compound & symmetry & functional & volume [Å³ per atom] \\
\hline
LaCo$_{12}$B$_{6}$ & #166 & GGA-PBE & 10.1 \\